Computed values

Task: estimate the evGW@r2SCAN result for Al₂InN₄Y in No. 156 (+3% biaxial strain in the (0001) plane, indexed on the ordered cell).
Answer: calculated widest DOS gap near the Fermi level E_F 2.417 eV and calculated E_gap (HOMO-LUMO) 2.417 eV

Q: What does GGA-PBEsol give for Er substituting for Cd in ilmenite CdSnO3 in R-3 (1 in 8) (remark: doubtful)?
A: The calculated widest DOS gap near the Fermi level E_F is 0.635 eV.
When undoped CdSnO3 (ilmenite, R-3) is measured, the band gap is 3.07 eV.

Task: estimate the HSE result for AgCl₃Na₂ in No. 139.
Answer: calculated widest DOS gap near the Fermi level E_F 3.476 eV and calculated E_gap (HOMO-LUMO) 3.476 eV

Q: What does HSE give for neutral Cd on the Te site (Cd_Te) (site 3 of 6) in Cd₂MgTe₆Zn₃ in No. 25 (supercell of 24 atoms)?
A: The calculated widest DOS gap near the Fermi level E_F is 1.189 eV and the calculated E_gap (HOMO-LUMO) is 0.000 eV.

Task: estimate the DFT-LDA result for an I-for-Se substitution (I_Se) in Ag₄Se₄Ti in No. 82 (site fraction 1/20).
Answer: calculated widest DOS gap near the Fermi level E_F 0.674 eV and calculated E_gap (HOMO-LUMO) 0.000 eV

Q: What does HSE give for a Zr-for-Sc substitution (Zr_Sc) (site 3 of 3) in ordered Sc₀.₃₇₅In₀.₂₅Al₀.₃₇₅N in No. 160 (11.1% Zr-doped)?
A: The calculated widest DOS gap near the Fermi level E_F is 1.441 eV and the calculated E_gap (HOMO-LUMO) is 0.000 eV.

Task: estimate the r2SCAN+rVV10 result for a Ga-for-Ti substitution (Ga_Ti) in geikielite (MgO₃Ti) (site fraction 1/8).
Answer: calculated widest DOS gap near the Fermi level E_F 3.894 eV and calculated E_gap (HOMO-LUMO) 0.000 eV
In the lab, undoped MgO3Ti (R-3) shows a band gap of 3.7 eV (298 K).

Task: estimate the HSE06+D3(BJ) result for a P-for-Se substitution (P_Se) (site 3 of 3) in Hf₂SSe₅Sn in No. 8 (site fraction 1/30).
Answer: calculated widest DOS gap near the Fermi level E_F 0.587 eV and calculated E_gap (HOMO-LUMO) 0.000 eV